DFT results

| compound | symmetry | method | result |
|---|---|---|---|
| C22H24Er2O16 | P-1 | r2SCAN+rVV10 | elastic modulus c45 2.1 GPa; elastic modulus c46 0.5 GPa; elastic modulus c56 -0.7 GPa |
| C₁₂H₉Br₂NO₂S | P1̄ | r2SCAN+rVV10 | elastic modulus c24 6.3 GPa; elastic modulus c25 0.1 GPa; elastic modulus c26 0.8 GPa; elastic modulus c34 2.1 GPa; elastic modulus c35 -4.6 GPa; elastic modulus c36 0.5 GPa |
| La3Pd2Au4 | C2/m | DFT (r2SCAN) | elastic modulus c44 19.8 GPa; elastic modulus c55 29.2 GPa; elastic modulus c66 16.5 GPa; elastic modulus c15 -19.2 GPa; elastic modulus c25 -26.2 GPa; elastic modulus c35 -9.7 GPa |
| potassium dodecahydro-closo-dodecaborate (K₂B₁₂H₁₂) | Fm3̄ | DFT (r2SCAN) | elastic modulus c11 22.4 GPa; elastic modulus c12 8.6 GPa; elastic modulus c44 5.3 GPa |